Computed values

With HSE06, we obtain for a (100)-oriented surface of OsLaGe3 in I4mm, tetragonal (t_film = 4.4 Å) a calculated Eg of 0.00 eV.
Calculations on the (110) surface of MoIr2Al in P4/mmm (4.0 Å film) with HSE06 yield a calculated Eg of 0.00 eV.
Calculations on a (001)-oriented surface of Si in C2/m, monoclinic (film thickness: 12.5 Å, termination: H) with PBEsol yield a calculated Eg of 0.57 eV. In experiments on bulk Si (diamond-type), the band gap is 1.1 eV (indirect).
Calculations on a (11-20)-oriented surface of Sn4CuCo in R-3m, rhombohedral (t_film = 8.8 Å) with HSE06 yield a calculated Eg of 0.00 eV.